At the PET-OMat-S (machine-learned potential) level, Ni$_2$CN (P4/mmm, no. 123) shows a shear modulus (VRH average) of 61.02 GPa, an E$_{VRH}$ of 168.9 GPa, a C$_{11}$ of 323.3 GPa, a C$_{12}$ of 217.5 GPa, a C$_{13}$ of 197.3 GPa and a C$_{33}$ of 316.3 GPa. According to EAM (force field), face-centered cubic Pb has a shear modulus (VRH average) of 8.52 GPa, an E$_{VRH}$ of 24.02 GPa, a C$_{11}$ of 49.52 GPa, a C$_{12}$ of 42.32 GPa and a C$_{44}$ of 14.96 GPa. Measurements on Pb (Fm-3m) find a shear modulus of 5.59 GPa (fcc), a Young's modulus of 16 GPa, a C11 of 47.6 GPa (single crystal, 298 K), a C12 of 42.3 GPa (fcc, 298 K) and a C44 of 14.4 GPa (fcc, single crystal, 298 K). According to SevenNet-0 (machine-learned potential), In$_3$Ga$_3$As$_5$Sb (Pm, no. 6) has a shear modulus (VRH average) of 19.01 GPa, an E$_{VRH}$ of 50.01 GPa, a Poisson's ratio (Voigt–Reuss–Hill average) of 0.316, a theoretical Vickers hardness (H$_v$, empirical model) of 2.870 GPa, a polycrystalline longitudinal sound velocity of 3.666 km/s and a polycrystalline transverse sound velocity of 1.903 km/s. At the DFT-PBEsol level, cubic BaTiO3 (Pm-3m) shows a shear modulus (VRH average) of 116.3 GPa, an E$_{VRH}$ of 287.0 GPa, a relative total energy (Amm2 phase taken as zero) of 4.93 meV per atom, a Poisson's ratio (Voigt–Reuss–Hill average) of 0.234 and a polycrystalline longitudinal sound velocity of 7.383 km/s. When it is measured, the Young's modulus is 120 GPa (cubic, ceramic, above Tc). When BaTiO3 (P4mm) is measured, the shear modulus is 38 GPa (ceramic, 298 K, about 99% dense, ultrasonic) and the longitudinal speed of sound is 5.64 km/s. When BaTiO3 (tetragonal, P4mm) is measured, the Poisson's ratio is 0.332 (polycrystal, 293 K). At the WC level, BaCu$_2$Se$_2$ (I4/mmm, no. 139) shows a shear modulus (VRH average) of 22.44 GPa, an E$_{VRH}$ of 60.27 GPa, a C$_{11}$ of 115.7 GPa, a C$_{12}$ of 25.14 GPa and a C$_{13}$ of 47.48 GPa. According to PET-OMat-S (machine-learned potential), EuSiN2 (P3m1) has a shear modulus (VRH average) of 67.34 GPa, an E$_{VRH}$ of 168.7 GPa, a C$_{11}$ of 174.0 GPa, a C$_{12}$ of 56.37 GPa, a C$_{13}$ of 75.64 GPa and a C$_{33}$ of 298.6 GPa. According to GFN1-xTB (tight binding), Al$_2$PAs (R3m, no. 160) has a shear modulus (VRH average) of 32.63 GPa, an E$_{VRH}$ of 84.45 GPa, a C$_{11}$ of 120.0 GPa, a C$_{12}$ of 46.64 GPa, a C$_{13}$ of 38.25 GPa and a C$_{33}$ of 128.7 GPa. According to GFN1-xTB (tight binding), SiGe (P6$_3$mc, no. 186) (on the lattice of SiSn) has a shear modulus (VRH average) of 26.33 GPa, an E$_{VRH}$ of 69.13 GPa, a C$_{11}$ of 98.34 GPa, a C$_{12}$ of 42.50 GPa, a C$_{13}$ of 43.24 GPa and a C$_{33}$ of 99.27 GPa. At the optB88-vdW level, TiSSe (P3m1, no. 156) (on the lattice of HfSSe) shows a shear modulus (VRH average) of 17.80 GPa, an E$_{VRH}$ of 40.72 GPa, a C$_{11}$ of 84.58 GPa, a C$_{12}$ of 12.36 GPa and a C$_{13}$ of 2.30 GPa. At the MACE-MPA-0 (machine-learned potential) level, Pd$_2$Si (I4/mmm, no. 139) (remark: doubtful) shows a shear modulus (VRH average) of 44.53 GPa, an E$_{VRH}$ of 120.6 GPa, a C$_{11}$ of 203.8 GPa, a C$_{12}$ of 104.1 GPa, a C$_{44}$ of 41.29 GPa and a Poisson's ratio (Voigt–Reuss–Hill average) of 0.354. At the PET-OMat-S (machine-learned potential) level, ZrO2 (P42/nmc) shows a shear modulus (VRH average) of 58.32 GPa, an E$_{VRH}$ of 156.9 GPa, a C$_{11}$ of 348.4 GPa, a C$_{12}$ of 207.1 GPa, a C$_{13}$ of 55.63 GPa and a C$_{33}$ of 256.0 GPa. In experiments on ZrO2 (P42/nmc), the Young's modulus is 200 GPa (tetragonal (Y-TZP), ceramic, yttria-stabilised). In experiments on ZrO2 (phase not stated), the shear modulus is 95 GPa (ceramic, 298 K, dense, CaO-stabilised). According to PET-OMat-S (machine-learned potential), SiSn (C2/m, no. 12) has a shear modulus (VRH average) of 34.40 GPa, an E$_{VRH}$ of 84.95 GPa, a Poisson's ratio (Voigt–Reuss–Hill average) of 0.235, a theoretical Vickers hardness (H$_v$, empirical model) of 5.194 GPa, a polycrystalline longitudinal sound velocity of 4.743 km/s and a polycrystalline transverse sound velocity of 2.793 km/s. At the DFT-PBEsol level, LuAgV$_4$O$_{12}$ (P$\bar{1}$, no. 2) shows a shear modulus (VRH average) of 22.82 GPa, an E$_{VRH}$ of 56.26 GPa, a Poisson's ratio (Voigt–Reuss–Hill average) of 0.233, a polycrystalline longitudinal sound velocity of 3.913 km/s and a polycrystalline transverse sound velocity of 2.310 km/s. According to GFN1-xTB (tight binding), 2H-WSSe (P63mc) has a shear modulus (VRH average) of 39.60 GPa, an E$_{VRH}$ of 97.42 GPa, a C$_{11}$ of 195.0 GPa, a C$_{12}$ of 28.96 GPa and a C$_{13}$ of 12.09 GPa. At the MACE-MPA-0+D3(BJ) (machine-learned potential) level, Ba$_3$Hf$_2$SnO$_9$ (P4/mmm, no. 123) shows a shear modulus (VRH average) of 95.51 GPa, an E$_{VRH}$ of 237.8 GPa, a Poisson's ratio (Voigt–Reuss–Hill average) of 0.245, a polycrystalline longitudinal sound velocity of 6.002 km/s, a polycrystalline transverse sound velocity of 3.488 km/s and a θ$_D$^el of 472.0 K. According to DFT (LDA), LiZnP (F-43m) (on the lattice of LiZnAs) has a shear modulus (VRH average) of 45.51 GPa, an E$_{VRH}$ of 103.2 GPa, a C$_{11}$ of 107.2 GPa, a C$_{12}$ of 16.97 GPa and a C$_{44}$ of 45.78 GPa.